Ti2Nb3MoC6 (C2/m) was studied in DFT (r2SCAN), where its magnetization M equals 0.00 μB/atom. Within DFT (r2SCAN), RuSb2Te (P2_1/c) is found to have a magnetization M of 0.00 μB/atom. Within DFT (r2SCAN), Sr12Sn4OS15 (I-43m) is found to have a magnetization M of 0.00 μB/atom. LuS2 (C2/m) was studied in DFT (r2SCAN), where its magnetization M equals 0.00 μB/atom. Within DFT (r2SCAN), silicon phosphide (Pm) is found to have a magnetization M of 0.00 μB/atom. InSb2P3S12 (I-4) was studied in r²SCAN+rVV10, where its magnetization M equals 0.00 μB/atom. Within DFT (PBEsol), Mo2C8O2NCl4 (Amm2) is found to have a magnetization M of 0.00 μB/atom. Within DFT (r2SCAN), MgZn2-type TmTc2 (remark: 4f moments left out) is found to have a magnetization M of 0.00 μB/atom. Within DFT (r2SCAN), Hg2Tl3 (I-43d) is found to have a magnetization M of 0.00 μB/atom. Within r²SCAN+rVV10, SiP4SeCl2 (P-1) is found to have a magnetization M of 0.00 μB/atom. Li2TlAl (F-43m) was studied in DFT (r2SCAN), where its magnetization M equals 0.00 μB/atom. Within DFT (r2SCAN), W2RhPt3 (Cm) is found to have a magnetization M of 0.00 μB/atom. Mg2Ge5N8 (P2_1/m) was studied in DFT (r2SCAN), where its magnetization M equals 0.00 μB/atom. Within DFT (r2SCAN), CsK8Br (R-3m) is found to have a magnetization M of 0.00 μB/atom. Within DFT (r2SCAN), Cu4Sn3Ge (P-6m2) is found to have a magnetization M of 0.00 μB/atom. KGaTe2 (C2) was studied in r²SCAN+rVV10, where its magnetization M equals 0.00 μB/atom. Within DFT (r2SCAN), AgBi5S8 (C2/m) is found to have a magnetization M of 0.00 μB/atom. In2Al3As5 (Imm2) was studied in r²SCANh, where its magnetization M equals 0.00 μB/atom. Ba6Pb10Zr5O16Se4S6 (I4/mmm) was studied in DFT (r2SCAN), where its magnetization M equals 0.00 μB/atom. actinium nitride (Fm-3m) was studied in DFT (r2SCAN), where its magnetization M equals 0.00 μB/atom. Cu7Ge (Pmn2_1) was studied in DFT (r2SCAN), where its magnetization M equals 0.00 μB/atom. Within DFT (r2SCAN), Ta2Mn13Co8B6 (Fm-3m) (remark: the magnetic order is undecided) is found to have a magnetization M of 0.10 μB/atom. BaMg2WN4 (P3_121) was studied in DFT (r2SCAN), where its magnetization M equals 0.00 μB/atom. Cs2Si2Te5 (P2_13) was studied in r²SCAN+rVV10, where its magnetization M equals 0.00 μB/atom.